{"compound": "B2Ti", "space_group": "P6/mmm", "system": "vacancy-assisted chromium migration, Ti-site substitutional–vacancy pair, vacancy also on the Ti site", "method": "optB86b-vdW on r²SCAN geometries", "Cr magnetic moment in the lowest-energy configuration [μB]": 0}